DFT results

SnLaO in P4/nmm, tetragonal, (100)-oriented surface by r2SCAN+rVV10 -> surface formation energy 0.91 J/m^2
Al2CuMn in I4/mmm, tetragonal by r2SCAN -> average volume per atom 13.4 A^3/atom
BiSc3O in Pm-3m, cubic, (110)-oriented surface by r2SCAN+rVV10 -> workfunction 3.41 eV
Lu2Mo4O15 in P21/c, (010) surface by r2SCAN -> surface formation energy 0.55 J/m^2